Simulation summary

Formula; Space group; System; Method; Remark; Result
YMgAl; P-62m, no. 189; -; r²SCAN; -; "mean on site force constant (Y) 84 N/m; mean on site force constant (Mg) 74 N/m; mean on site force constant (Al) 89 N/m"
Sr3SeO6; P21/c; holes; r2SCAN+SOC; The holes are so heavy that they may hop rather than move in bands, which the calculation assumes; "Seebeck coefficient at 300 K (doping 1e+18 per cm³) 780 μV/K; Seebeck coefficient at 300 K (doping 1e+19 per cm³) 582 μV/K; Seebeck coefficient at 300 K (doping 1e+20 per cm³) 384 μV/K; Seebeck coefficient at 300 K (doping 1e+21 per cm³) 191 μV/K"